{"formula": "AlMe2Cl adsorbed on fluorinated α-Al2O3(0001), with 15.3 bridging F per nm²", "case": "molecular adsorbate, areal density 0.73 nm⁻²", "xc": "RPBE-D3//r²SCAN+rVV10", "remark": "not checked against measurements", "adsorption energy referenced to half a gas-phase [AlMe2Cl]2 molecule [eV]": 0.20}